scission of the Si–Si bond in the Si native oxide model cluster SiH(OSiH3)(SiH3)-SiH3 by aqueous HF2⁻, extra explicit waters: 3, etchant: 1 M, mechanism: associative | r2SCAN-D4/SMD//B3LYP-D4 (remark: this method missed its lab check) | Gibbs energy barrier at 25 °C (largest rise from the reactants or any minimum reached first) 69.3 kJ/mol | log10 of the Eyring rate per bond in s⁻¹ (25 °C, 1 mol/L of etchant) 0.6
F⁻-induced scission of the Hf–O bond of Hf(OSiH3)2(OH)-OSiH3 (a model cluster for Hf silicate) in water, 3 additional explicit waters, etchant concentration 1 mol/L, via initial coordination of the entering group to the metal | ωB97M-V/C-PCM//B3LYP-D4 (remark: this method missed its lab check; the metal has fewer neighbors than in many solids, so may react far more easily than its film; the metal may hold too few waters; ωB97M-V's barriers on metals are below measured ones; forms with a further bridge, which can be much lower, were left out) | Gibbs energy barrier at 25 °C (largest rise from the reactants or any minimum reached first) 76.6 kJ/mol | log10 of the Eyring rate per bond in s⁻¹ (25 °C, 1 mol/L of etchant) -0.6
HO2⁻ (O-O intact) cleavage of the Ti-N bond of TiF3-NH2 in aqueous solution, a cluster model of the oxidised surface of Ti nitride, 3 additional explicit waters, etchant concentration 1 mol/L, via initial coordination of the entering group to the metal | r2SCAN-D4/SMD//B3LYP-D4 (remark: this method missed its lab check; the metal has fewer neighbors than in many solids, so may react far more easily than its film; the metal may hold too few waters; ωB97M-V's barriers on metals are below measured ones) | Gibbs energy barrier at 25 °C (largest rise from the reactants or any minimum reached first) 31.2 kJ/mol | log10 of the Eyring rate per bond in s⁻¹ (25 °C, 1 mol/L of etchant) 7.3
H2O attack and B-N bond breaking in B(NH2)2-NHB(NH2)2 (cluster representing boron nitride), in water, associative mechanism in pure water, 3 extra explicit H2O, alternative to the lowest-energy path found | ωB97M-V/C-PCM//B3LYP-D4 (remark: this method missed its lab check) | Gibbs energy barrier at 25 °C (largest rise from the reactants or any minimum reached first) 102.5 kJ/mol
oxidation of the Si-Si bond of SiF-Si by ClO⁻ in water, at a corner of a ten-atom silicon cage capped with H as on a (111) face (cluster model), with 3 extra explicit solvent waters and 1 molar etchant, an alternative (concerted oxidation) to the lowest-lying pathway found | LC-ωPBE-D3(BJ)/SMD//B3LYP-D4 (remark: this method missed its lab check; rough, as a constrained structure stands in for a saddle; only the oxidant's O transfer was searched, and its Cl transfer may be much faster) | Gibbs energy barrier at 25 °C (largest rise from the reactants or any minimum reached first) 50.0 kJ/mol
acid hydrolysis of the Si–O bond in the SiO2 cluster model SiF3-OSiH3 by aqueous H3O⁺, extra explicit waters: 4, etchant: 1 M, mechanism: associative | r2SCAN-D4/SMD//B3LYP-D4 (remark: this method missed its lab check; probably too high, as the hydronium must stay beside the bond) | Gibbs energy barrier at 25 °C (largest rise from the reactants or any minimum reached first) 45.5 kJ/mol | log10 of the Eyring rate per bond in s⁻¹ (25 °C, 1 mol/L of etchant) 4.8
aqueous oxidation of the Si-H bond in SiF3-H by H2O2 with NH3, explicit solvation +3 H2O, 1 M etchant, components pre-bound, alternative to the lowest path located, stepwise oxidation | DLPNO-CCSD(T)/CBS//B3LYP-D4 plus ωB97M-V/SMD solvation (remark: this method missed its lab check; rough, as a constrained structure stands in for a saddle) | Gibbs energy barrier at 25 °C (largest rise from the reactants or any minimum reached first) 64.4 kJ/mol
the aqueous cleavage of the Ge-O bond of Ge(OH)3-OGe(OH)3 (a cluster model of GeO2) by HF, 4 further explicit waters, etchant at 1 mol/L, associative path | r2SCAN-D4/SMD//B3LYP-D4 (remark: this method missed its lab check) | Gibbs energy barrier at 25 °C (largest rise from the reactants or any minimum reached first, even off the path) 31.1 kJ/mol | log10 of the Eyring rate per bond in s⁻¹ (25 °C, 1 mol/L of etchant) 7.3
aqueous cleavage of the Si-N bond of Si(OPO(OH)2)(OH)2-NHSiH3 (a cluster model of nitride in phosphoric acid) by H3PO4 with H3O⁺, with 3 extra water molecules treated explicitly, 1 mol L⁻¹ preassembled etchant, via an associative pathway | r2SCAN-D4/SMD//B3LYP-D4 (remark: this method missed its lab check; ωB97M-V's Si-N barriers are far below those from measured etch rates) | Gibbs energy barrier at 25 °C (largest rise from the reactants or any minimum reached first) 25.5 kJ/mol | log10 of the Eyring rate per bond in s⁻¹ (25 °C, 1 mol/L of preassociated etchant) 8.3
aqueous-phase Si–N bond breaking by HF in silicon nitride modeled by the Si(OH)3-NHSiH3 cluster, no added explicit waters, c(etchant) = 1 mol dm⁻³, via an associative pathway | DLPNO-CCSD(T)/CBS//B3LYP-D4 plus ωB97M-V/SMD solvation (remark: this method missed its lab check; ωB97M-V's Si-N barriers are far below those from measured etch rates) | Gibbs energy barrier at 25 °C (largest rise from the reactants or any minimum reached first) 60.3 kJ/mol | log10 of the Eyring rate per bond in s⁻¹ (25 °C, 1 mol/L of etchant) 2.2
aqueous Ti(OH)3-OTi(OH)3 + HF2⁻ reaction (Ti–O cleavage, TiO2 cluster model), 4 additional explicit waters, etchant concentration 1 mol/L, via initial coordination of the entering group to the metal | LC-ωPBE-D3(BJ)/SMD//B3LYP-D4 (remark: this method missed its lab check; the metal has fewer neighbors than in many solids, so may react far more easily than its film; the metal may hold too few waters; ωB97M-V's barriers on metals are below measured ones; forms with a further bridge, which can be much lower, were left out) | Gibbs energy barrier at 25 °C (largest rise from the reactants or any minimum reached first) 35.6 kJ/mol | log10 of the Eyring rate per bond in s⁻¹ (25 °C, 1 mol/L of etchant) 6.6
neutral Ta–O bond hydrolysis in TaO(OH)2–OTaO(OH)2 (Ta2O5 cluster model) in water, microsolvated by 6 additional waters, hydrolysis in pure water | ωB97M-V/C-PCM//B3LYP-D4 (remark: this method missed its lab check; the metal has fewer neighbors than in many solids, so may react far more easily than its film; the metal may hold too few waters; ωB97M-V's barriers on metals are below measured ones; forms with a further bridge, which can be much lower, were left out) | Gibbs energy barrier at 25 °C (largest rise from the reactants or any minimum reached first) 87.0 kJ/mol | log10 of the Eyring rate per bond in s⁻¹ (25 °C, in pure water) -2.4
the aqueous cleavage of the Sn-O bond of Sn(OH)F2-OSn(OH)3 (a cluster model of SnO2) by HCl, 3 further explicit waters, etchant at 1 mol/L, its parts already together, a path on which the metal first binds the new group | LC-ωPBE-D3(BJ)/SMD//B3LYP-D4 (remark: this method missed its lab check; the metal has fewer neighbors than in many solids, so may react far more easily than its film; the metal may hold too few waters; ωB97M-V's barriers on metals are below measured ones; forms with a further bridge, which can be much lower, were left out) | Gibbs energy barrier at 25 °C (largest rise from the reactants or any minimum reached first) 60.4 kJ/mol | log10 of the Eyring rate per bond in s⁻¹ (25 °C, 1 mol/L of preassociated etchant) 2.2
the aqueous cleavage of the In-O bond of In(OH)2(H2O)-OZn(OH)(H2O)2 (a cluster model of an oxide of In, Ga, Zn or Sn, such as IGZO or ITO) by H3PO4, 3 further explicit waters, etchant at 1 mol/L, a path on which the metal first binds the new group | ωB97M-V/SMD//B3LYP-D4 (remark: this method missed its lab check; the metal has fewer neighbors than in many solids, so may react far more easily than its film; the metal may hold too few waters; ωB97M-V's barriers on metals are below measured ones; forms with a further bridge, which can be much lower, were left out) | Gibbs energy barrier at 25 °C (largest rise from the reactants or any minimum reached first, even off the path) 35.9 kJ/mol | log10 of the Eyring rate per bond in s⁻¹ (25 °C, 1 mol/L of etchant) 6.5
the aqueous oxidation of the Si-Si bond of Si(OH)F-Si on an edge of a ten-atom cage cut from silicon and capped with H, as on a (100) face (a cluster model of silicon) by peracetic acid with HF, 3 further explicit waters, etchant at 1 mol/L, its parts already together, an alternative to the lowest path found, multistep oxidation | LC-ωPBE-D3(BJ)/SMD//B3LYP-D4 (remark: this method missed its lab check) | Gibbs energy barrier at 25 °C (largest rise from the reactants or any minimum reached first) 83.7 kJ/mol
Si–Si bond rupture in aqueous medium with F⁻ as the etching species (silicon represented by the cluster Si(SiH3)(OH)2–SiH3), extra explicit waters: 6, etchant: 1 M, mechanism: associative | PBE0-D3(BJ)/SMD//B3LYP-D4 (remark: this method missed its lab check) | Gibbs energy barrier at 25 °C (largest rise from the reactants or any minimum reached first) 41.2 kJ/mol | log10 of the Eyring rate per bond in s⁻¹ (25 °C, 1 mol/L of etchant) 5.6
the aqueous cleavage of the Si-O bond of Si(OSiH3)F2-OSiH3 (a cluster model of SiO2) by water, 4 further explicit waters, in pure water, an alternative to the lowest path found, associative path | ωB97M-V/SMD//B3LYP-D4 (remark: this method missed its lab check) | Gibbs energy barrier at 25 °C (largest rise from the reactants or any minimum reached first) 52.0 kJ/mol
rupture of the Si-O bond between Si(OH)3 and OAl(OH)3 in the monoanionic Al silicate cluster by HF in water, 3 added explicit waters, c(etchant) = 1 mol/L, associative path instead of the lowest path located | r2SCAN-D4/SMD//B3LYP-D4 (remark: this method missed its lab check; the metal has fewer neighbors than in many solids, so may react far more easily than its film; the metal may hold too few waters; forms with a further bridge, which can be much lower, were left out) | Gibbs energy barrier at 25 °C (largest rise from the reactants or any minimum reached first) 60.9 kJ/mol
H3PO4-mediated hydrolysis of the Si-O bond in the Si(CH2OH)(OH)2-OSiH3 cluster (low-k film or silane monolayer model) in aqueous solution, extra explicit waters: 3, etchant: 1 M, mechanism: associative | ωB97M-V/SMD//B3LYP-D4 (remark: this method missed its lab check) | Gibbs energy barrier at 25 °C (largest rise from the reactants or any minimum reached first) 76.1 kJ/mol | log10 of the Eyring rate per bond in s⁻¹ (25 °C, 1 mol/L of etchant) -0.5 | log10 of the second-order Eyring rate constant per bond in L mol⁻¹ s⁻¹ (25 °C, dilute limit) -0.5
the aqueous cleavage of the Si-N bond of Si(OSiH3)2(NH2)-NHSiH3 (a cluster model of silicon oxynitride) by water (helped by NH3), 3 further explicit waters, etchant at 1 mol/L, an alternative to the lowest path found, associative path | PBE0-D3(BJ)/SMD//B3LYP-D4 (remark: this method missed its lab check; ωB97M-V's Si-N barriers are far below those from measured etch rates) | Gibbs energy barrier at 25 °C (largest rise from the reactants or any minimum reached first) 52.9 kJ/mol
aqueous In(OH)2(H2O)-PH2 + OH⁻ reaction (In–P cleavage, InP cluster model), microsolvated with 2 more H2O, 1 mol/L etchant, alternative to the lowest pathway located, hydrolysis | PBE0-D3(BJ)/SMD//B3LYP-D4 (remark: this method missed its lab check; the vibrations don't confirm a saddle; the metal has fewer neighbors than in many solids, so may react far more easily than its film; the metal may hold too few waters; ωB97M-V's barriers on metals are below measured ones) | Gibbs energy barrier at 25 °C (largest rise from the reactants or any minimum reached first) 113.9 kJ/mol
aqueous GeH2(SiH3)-SiH3 + OH⁻ reaction (Ge–Si cleavage, SiGe cluster model), 4 added explicit waters, c(etchant) = 1 mol/L, associative path instead of the lowest path located | r2SCAN-D4/SMD//B3LYP-D4 (remark: this method missed its lab check; ωB97M-V's barriers for Ge and SiGe are far above those from measured etch rates) | Gibbs energy barrier at 25 °C (largest rise from the reactants or any minimum reached first) 123.4 kJ/mol
aqueous cleavage of the Hf-O bond of Hf(OH)3-OZr(OH)3 (a cluster model of doped or mixed HfO2) by water, microsolvated by 3 additional waters, hydrolysis in pure water | r2SCAN-D4/SMD//B3LYP-D4 (remark: this method missed its lab check; the metal has fewer neighbors than in many solids, so may react far more easily than its film; the metal may hold too few waters; ωB97M-V's barriers on metals are below measured ones; forms with a further bridge, which can be much lower, were left out) | Gibbs energy barrier at 25 °C (largest rise from the reactants or any minimum reached first) 47.0 kJ/mol | log10 of the Eyring rate per bond in s⁻¹ (25 °C, in pure water) 4.6
neutral Ge–Si bond hydrolysis in GeH2(SiH3)–SiH3 (SiGe cluster model) in water, competing direct path, no adduct formed, not the lowest path found, 4 extra explicit waters, pure water | LC-ωPBE-D3(BJ)/SMD//B3LYP-D4 (remark: this method missed its lab check; rough, as a constrained structure stands in for a saddle; ωB97M-V's barriers for Ge and SiGe are far above those from measured etch rates) | Gibbs energy barrier at 25 °C (largest rise from the reactants or any minimum reached first) 211.3 kJ/mol
the aqueous oxidation of the Si-H bond of Si(OH)3-H by H2O2 with HCl, 3 further explicit waters, etchant at 1 mol/L, its parts already together, multistep oxidation | ωB97M-V/C-PCM//B3LYP-D4 (remark: this method missed its lab check) | Gibbs energy barrier at 25 °C (largest rise from the reactants or any minimum reached first) 105.4 kJ/mol | log10 of the Eyring rate per bond in s⁻¹ (25 °C, 1 mol/L of preassociated etchant) -5.7
Si–Si bond rupture in aqueous medium with F⁻ as the etching species (silicon represented by the cluster Si(SiH3)F2–SiH3), 6 added explicit waters, c(etchant) = 1 mol/L, associative path instead of the lowest path located | ωB97M-V/C-PCM//B3LYP-D4 (remark: this method missed its lab check) | Gibbs energy barrier at 25 °C (largest rise from the reactants or any minimum reached first) 66.6 kJ/mol
Si–Si bond rupture in aqueous medium with F⁻ as the etching species (silicon represented by the cluster SiF3–Si(OH)3), 3 added explicit waters, c(etchant) = 1 mol/L, associative path instead of the lowest path located | ωB97M-V/SMD//B3LYP-D4 (remark: this method missed its lab check; rough, as a constrained structure stands in for a saddle) | Gibbs energy barrier at 25 °C (largest rise from the reactants or any minimum reached first) 95.2 kJ/mol
the aqueous cleavage of the Si-O bond of Si(NH2)2(OH)-OSiH3 (a cluster model of silicon oxynitride) by HO2⁻ (keeping its O-O bond), 3 further explicit waters, etchant at 1 mol/L, associative path | ωB97M-V/SMD//B3LYP-D4 (remark: this method missed its lab check; probably overstates the barrier, as another protonated group would leave first) | Gibbs energy barrier at 25 °C (largest rise from the reactants or any minimum reached first, even off the path) 59.9 kJ/mol | log10 of the Eyring rate per bond in s⁻¹ (25 °C, 1 mol/L of etchant) 2.3 | log10 of the second-order Eyring rate constant per bond in L mol⁻¹ s⁻¹ (25 °C, dilute limit) 4.3
aqueous cleavage of the Sn-O bond of Sn(CH3)(OH)2-OSn(OH)2CH3 (a cluster model of a tin-oxo resist) by oxalic acid, 3 additional explicit waters, etchant concentration 1 mol/L, via initial coordination of the entering group to the metal | r2SCAN-D4/SMD//B3LYP-D4 (remark: this method missed its lab check; the metal has fewer neighbors than in many solids, so may react far more easily than its film; the metal may hold too few waters; ωB97M-V's barriers on metals are below measured ones; forms with a further bridge, which can be much lower, were left out) | Gibbs energy barrier at 25 °C (largest rise from the reactants or any minimum reached first) 37.8 kJ/mol | log10 of the Eyring rate per bond in s⁻¹ (25 °C, 1 mol/L of etchant) 6.2
H3PO4-assisted hydrolysis of the Si–N bond in the silicon nitride cluster model SiF3-NHSi(OH)3 in aqueous solution, 3 added explicit waters, c(etchant) = 1 mol/L, associative path instead of the lowest path located | LC-ωPBE-D3(BJ)/SMD//B3LYP-D4 (remark: this method missed its lab check; ωB97M-V's Si-N barriers are far below those from measured etch rates) | Gibbs energy barrier at 25 °C (largest rise from the reactants or any minimum reached first) 66.9 kJ/mol
acid hydrolysis of the Si–O bond in the SiO2 cluster model Si(OH)3-OSi(OH)3 by aqueous H3O⁺, 6 added explicit waters, c(etchant) = 1 mol/L, associative path instead of the lowest path located | r2SCAN-D4/SMD//B3LYP-D4 (remark: this method missed its lab check; probably too high, as the hydronium must stay beside the bond) | Gibbs energy barrier at 25 °C (largest rise from the reactants or any minimum reached first) 71.6 kJ/mol
aqueous cleavage of the Si-Si bond of Si(NH2)3-SiH3 (a cluster model of silicon-rich nitride) by F⁻, extra explicit waters: 3, etchant: 1 M, mechanism: associative | LC-ωPBE-D3(BJ)/SMD//B3LYP-D4 (remark: this method missed its lab check) | Gibbs energy barrier at 25 °C (largest rise from the reactants or any minimum reached first) 76.7 kJ/mol | log10 of the Eyring rate per bond in s⁻¹ (25 °C, 1 mol/L of etchant) -0.6